Q: What does B3LYP-D4/C-PCM give for the first intermediate of Si–Ge bond scission in Si(GeH3)2F-GeH3 (SiGe cluster model) by aqueous OH⁻ (3 further explicit waters, etchant at 1 mol/L, associative path; at this point: adduct)?
A: The Si–Ge distance to the leaving group is 2.405 angstrom, the new-bond length d(Si–O) is 1.714 angstrom and the bond angle between the newly attached and departing groups is 122 deg.

Task: estimate the B3LYP-D4/C-PCM result for the second transition state in the aqueous cleavage of the Si-Ge bond of SiH2(GeH3)-GeH3 (a cluster model of SiGe) by water (helped by NH3) (3 further explicit waters, etchant at 1 mol/L, direct path with no adduct; at this point: H transfer).
Answer: Si–Ge distance to the leaving group 4.165 angstrom and absolute value of the imaginary frequency 1321 1/cm

Task: estimate the B3LYP-D4/C-PCM result for the intermediate in the aqueous oxidation of the Si-Ge bond of SiHF2-GeH3 (a cluster model of SiGe) by peracetic acid (3 further explicit waters, etchant at 1 mol/L, multistep oxidation; at this point: adduct).
Answer: Si–Ge distance to the leaving group 2.414 angstrom, new-bond length d(Si–O) 1.816 angstrom and bond angle between the newly attached and departing groups 84 deg

Q: What does B3LYP-D4/C-PCM give for the second intermediate in the aqueous cleavage of the Si-Ge bond of SiH2(OH)-Ge(SiH3)3 (a cluster model of SiGe) by HF2⁻ (3 further explicit waters, etchant at 1 mol/L, associative path; at this point: with the bond broken and a new group on the center)?
A: The Si–Ge distance to the leaving group is 4.783 angstrom, the new-bond length d(Si–F) is 1.631 angstrom and the bond angle between the newly attached and departing groups is 147 deg.

Q: What does B3LYP-D4/C-PCM give for transition state 1 in the aqueous-phase Si–Ge scission of the SiGe model cluster SiH(OH)2-GeH3 by HF (3 further explicit waters, etchant at 1 mol/L, associative path; at this point: Si-F forms and 2 H transfers)?
A: The Si–Ge distance to the leaving group is 2.406 angstrom, the absolute value of the imaginary frequency is 453 1/cm, the length of the forming Si–F bond is 1.910 angstrom and the angle between the forming bond and the leaving-group bond is 88 deg.

Task: estimate the B3LYP-D4/C-PCM result for TS2 for aqueous Si–Ge hydrolysis of SiH2(OH)-Ge(GeH3)3 (SiGe cluster model) by H2O (3 further explicit waters, in pure water, direct path with no adduct; at this point: H transfer).
Answer: Si–Ge distance to the leaving group 4.758 angstrom and absolute value of the imaginary frequency 1437 1/cm

Q: What does B3LYP-D4/C-PCM give for the intermediate in the aqueous oxidation of the Si-Ge bond of SiH(GeH3)2-GeH3 (a cluster model of SiGe) by peracetic acid (3 further explicit waters, etchant at 1 mol/L, multistep oxidation; at this point: adduct)?
A: The Si–Ge distance to the leaving group is 2.392 angstrom, the new-bond length d(Si–O) is 2.029 angstrom and the bond angle between the newly attached and departing groups is 92 deg.

Task: estimate the B3LYP-D4/C-PCM result for transition state 1 in the aqueous-phase Si–Ge scission of the SiGe model cluster Si(GeH3)(OH)2-GeH3 by HF (3 further explicit waters, etchant at 1 mol/L, associative path; at this point: Si-F forms and 2 H transfers).
Answer: Si–Ge distance to the leaving group 2.396 angstrom, absolute value of the imaginary frequency 503 1/cm, length of the forming Si–F bond 1.996 angstrom and angle between the forming bond and the leaving-group bond 83 deg